Simulation summary

## a free-standing (101) film of 6 cation layers cut from tetragonal (P42/nmc) HfO2, indexed on a 3.6 × 3.6 × 5.2 Å cell, 1×2 cell, bare, doped with 2 La for Hf and 1 O vacancy per 89 Å² cell, dopants in the second cation layer
PBEsol on r2SCAN+rVV10 geometries results
remark: not checked against measurements; the doped film is only metastable
solution energy E_sol of La from hexagonal La₂O₃, with release of monoclinic HfO₂: -0.571 eV per La
E_vac offset change vs. undoped film (dopant-side face − far face): -0.10 eV

## a free-standing (100) film of 6 cation layers cut from polar orthorhombic (Pca21) Hf0.5Zr0.5O2, polar axis c, Hf and Zr in alternate planes, 1×2 cell, bare, doped with 1 La for Hf and 1 interstitial H per 51 Å² cell, dopants in the outermost cation layer at the face with the lower vacuum level before doping
one-shot HSE06 on r2SCAN+rVV10 orbitals and geometries results
remark: not checked against measurements; the doped film is only metastable
E_sol (from H₂O and hexagonal La₂O₃, releasing m-HfO₂): -1.864 eV per La

## free-standing (-111) slab of monoclinic (P21/c) ZrO₂ with 6 cation layers, bare, doped with 2 La for Zr and 1 O vacancy per 44 Å² cell, dopants in the second cation layer
r2SCAN+rVV10 results
remark: not checked against measurements
solution energy E_sol of La from hexagonal La₂O₃, with release of monoclinic ZrO₂: 0.639 eV per La
E_vac offset change vs. undoped film (dopant-side face − far face): -0.73 eV